Simulation summary

B-doped wurtzite GaN with B on 8.33% of cation sites, (0001) film, ε_xx = ε_yy = -1%, single SQS cell (Ga44B4N48); DFT-LDA (remark: not checked against measurements); k_t² 0.7 %
vaporization of solid CrO2F2 according to 2 CrO2F2(s) → Cr2F4O4(g), layered, space group P21/c, Z = 4 per primitive cell; r²SCAN-D4//rev-vdW-DF2 (remark: the same calculation in rev-vdW-DF2 missed its lab check on differences between like compounds; the volume may be wrong, to judge by measurements; the crystal's bond lengths may be wrong, to judge by measurements); energy of sublimation in the static-lattice approximation 104.5 kJ/mol; enthalpy of sublimation at 298 K 98.6 kJ/mol
freestanding (100)-oriented monoclinic ZrO2 (P21/c) thin film with a thickness of 6 cation layers, 2 × (O → NH) per face per cell, cell area 28 Å²; r²SCAN+rVV10 (remark: not checked against measurements; sensitive to the arrangement of H); magnitude of the vacuum-level step across the film 0.00 eV; ionisation potential shift relative to the clean slab (measured from the bulk valence band maximum, averaged over the two faces) -1.62 eV
gas-phase dissociative ionization e⁻ + AlMe3(SMe2) → AlMe2(SMe2) + CH3⁺ + 2 e⁻; B2GP-PLYP-D3(BJ)//ωB97X-D3(BJ) (remark: not checked against measurements); thermodynamic threshold energy at 0 K 13.32 eV